Task: estimate the HSE06 result for V2MoAu (P4/mmm).
Answer: lowest optical phonon at the zone centre (negative if imaginary) 118.8 cm⁻¹

Task: estimate the r2SCAN+D3(BJ)-ATM result for BaHSBr (P63mc).
Answer: formation energy -1.73 eV per atom